Calculated properties

With r²SCAN, we obtain for cubic CdTe (temperature: 300) a c-axis lattice thermal conductivity at room temperature from the Boltzmann transport equation with r2SCAN of 6.14 W/(m K). Experiment gives CdTe (F-43m) a thermal conductivity of 0.06 W/(cm K) (300 K).
Calculations on Zn5TeSe4 (I-4) (temperature: 300) with r²SCAN+rVV10 yield a c-axis lattice thermal conductivity at room temperature from the Boltzmann transport equation with r2SCAN of 13.04 W/(m K).
Calculations on O9 Rb2 Si3 Zr1 (No. 176) (temperature: 300) with r²SCAN yield a c-axis lattice thermal conductivity at room temperature from the Boltzmann transport equation with r2SCAN of 1.98 W/(m K).
Calculations on Ge2 Te3 (No. 12) (temperature: 300, grain: 20) with r²SCAN+rVV10 yield a c-axis lattice thermal conductivity at room temperature from the Boltzmann transport equation with r2SCAN of 0.34 W/(m K).
With r²SCAN+rVV10, we obtain for SiTe (Cmc21) (temperature: 300) a c-axis lattice thermal conductivity at room temperature from the Boltzmann transport equation with r2SCAN of 13.91 W/(m K).
With r²SCAN, we obtain for Be1 Hg3 Te4 (No. 121) (temperature: 300) a c-axis lattice thermal conductivity at room temperature from the Boltzmann transport equation with r2SCAN of 0.77 W/(m K).
With r²SCAN, we obtain for Ge1 O20 Sn8 Ti1 (No. 35) (temperature: 300) a c-axis lattice thermal conductivity at room temperature from the Boltzmann transport equation with r2SCAN of 20.74 W/(m K).
Calculations on ordered SnSe0.5S0.5 (No. 11) (temperature: 300) with r²SCAN+rVV10 yield a c-axis lattice thermal conductivity at room temperature from the Boltzmann transport equation with r2SCAN of 0.89 W/(m K).
Calculations on Hf1 Mg1 O3 (No. 148) (temperature: 300) with r²SCAN yield a c-axis lattice thermal conductivity at room temperature from the Boltzmann transport equation with r2SCAN of 9.53 W/(m K).
With r²SCAN, we obtain for Cu2CdSiSeS3 (Pmn21) (temperature: 300) a c-axis lattice thermal conductivity at room temperature from the Boltzmann transport equation with r2SCAN of 3.83 W/(m K).
With r²SCAN, we obtain for Ca1 Cs1 O3 Tl1 (No. 15) (temperature: 300) a c-axis lattice thermal conductivity at room temperature from the Boltzmann transport equation with r2SCAN of 3.84 W/(m K).
With r²SCAN+rVV10, we obtain for Cd2 S1 Se2 Zn1 (No. 44) (temperature: 300) a c-axis lattice thermal conductivity at room temperature from the Boltzmann transport equation with r2SCAN of 5.77 W/(m K).
Calculations on Mg2 Te3 Zn1 (No. 44) (temperature: 300) with r²SCAN+rVV10 yield a c-axis lattice thermal conductivity at room temperature from the Boltzmann transport equation with r2SCAN of 10.19 W/(m K).
Calculations on chalcopyrite CuGaSe2 (No. 122) (temperature: 300) with r²SCAN yield a c-axis lattice thermal conductivity at room temperature from the Boltzmann transport equation with r2SCAN of 8.70 W/(m K).
With r²SCAN+rVV10, we obtain for Cu1 Te2 Y1 (No. 156) (temperature: 300) a c-axis lattice thermal conductivity at room temperature from the Boltzmann transport equation with r2SCAN of 3.26 W/(m K).
With r²SCAN, we obtain for Cu2 S2 Se2 Si1 Zn1 (No. 7) (temperature: 300) a c-axis lattice thermal conductivity at room temperature from the Boltzmann transport equation with r2SCAN of 4.52 W/(m K).
Calculations on YAB (YAl3(BO3)4) (R32) (temperature: 300, grain: 20) with r²SCAN yield a c-axis lattice thermal conductivity at room temperature from the Boltzmann transport equation with r2SCAN of 11.24 W/(m K). As measured, it has a thermal conductivity of 11.591 W/(m K) (single crystal, along c).
Calculations on Cu2 Ge1 S3 Te1 Zn1 (No. 1) (temperature: 300) with r²SCAN yield a c-axis lattice thermal conductivity at room temperature from the Boltzmann transport equation with r2SCAN of 6.40 W/(m K).
Calculations on ordered Mg0.75Zn0.25Te (No. 121) (temperature: 300) with r²SCAN+rVV10 yield a c-axis lattice thermal conductivity at room temperature from the Boltzmann transport equation with r2SCAN of 10.94 W/(m K).
Calculations on S3 Sb1 Sc1 (No. 62) (temperature: 300) with r²SCAN+rVV10 yield a c-axis lattice thermal conductivity at room temperature from the Boltzmann transport equation with r2SCAN of 1.17 W/(m K).
Calculations on Cd2SeS (I-42d) (temperature: 300) with r²SCAN+rVV10 yield a c-axis lattice thermal conductivity at room temperature from the Boltzmann transport equation with r2SCAN of 5.95 W/(m K).
With r²SCAN, we obtain for Al2 Ca1 O4 (No. 4) (temperature: 300) a c-axis lattice thermal conductivity at room temperature from the Boltzmann transport equation with r2SCAN of 2.82 W/(m K).
Calculations on Al1 N1 O1 Zn1 (No. 33) (temperature: 300) with r²SCAN yield a c-axis lattice thermal conductivity at room temperature from the Boltzmann transport equation with r2SCAN of 20.00 W/(m K).
Calculations on In1 S6 Sc3 (No. 141) (temperature: 300, grain: 50) with r²SCAN yield a c-axis lattice thermal conductivity at room temperature from the Boltzmann transport equation with r2SCAN of 5.67 W/(m K) and a r2SCAN lattice thermal conductivity for 50 nm grains normalized to the bulk value at room temperature of 37.9 %.
Calculations on Mg1 S3 Zn2 (No. 44) (temperature: 300) with r²SCAN+rVV10 yield a c-axis lattice thermal conductivity at room temperature from the Boltzmann transport equation with r2SCAN of 17.37 W/(m K).
Calculations on B3 In1 O6 (No. 72) (temperature: 300) with r²SCAN yield a c-axis lattice thermal conductivity at room temperature from the Boltzmann transport equation with r2SCAN of 6.32 W/(m K).
With r²SCAN, we obtain for CuCdAlTe3 (C2221) (temperature: 300) a c-axis lattice thermal conductivity at room temperature from the Boltzmann transport equation with r2SCAN of 4.94 W/(m K).
Calculations on Al1 In1 O3 (No. 148) (temperature: 300, grain: 20) with r²SCAN yield a c-axis lattice thermal conductivity at room temperature from the Boltzmann transport equation with r2SCAN of 14.47 W/(m K).
With r²SCAN, we obtain for stannite Cu2CdSiTe4 (I-42m) (temperature: 300, grain: 50) a c-axis lattice thermal conductivity at room temperature from the Boltzmann transport equation with r2SCAN of 4.11 W/(m K).
Calculations on Ag2 Mg1 Si1 Te4 (No. 82) (temperature: 300) with r²SCAN+rVV10 yield a c-axis lattice thermal conductivity at room temperature from the Boltzmann transport equation with r2SCAN of 0.76 W/(m K).
With r²SCAN, we obtain for Ag2 B1 Ga1 S4 (No. 82) a c-axis lattice thermal conductivity at room temperature from the Boltzmann transport equation with r2SCAN of 0.75 W/(m K).
With r²SCAN+rVV10, we obtain for ordered In0.875Al0.125P (No. 216) (temperature: 300, grain: 1) a c-axis lattice thermal conductivity at room temperature from the Boltzmann transport equation with r2SCAN of 35.75 W/(m K).